{"compound": "PdPtTe3S", "space_group": "P3m1", "system": "two-dimensional structure, 2 ML", "method": "HSE06+D3(BJ)", "computed band gap [eV]": 0.00}
{"compound": "FrCuO", "space_group": "Cmcm", "system": "(100) surface, 12.2 Å film", "method": "MS0", "E_vac − E_CBM [eV]": 1.28}
{"compound": "AgPt2Mg4", "space_group": "R-3m", "method": "HSE06", "average DOS within approximately ±0.2 eV of the Fermi level [states/eV per atom]": 0.309}
{"compound": "Al8PAs6Sb", "space_group": "Pmm2", "system": "Se substituting for Sb, 1 in 4", "method": "AM05", "remark": "doubtful: it includes the strain energy of another functional's geometry", "substitution energy [eV]": -0.66}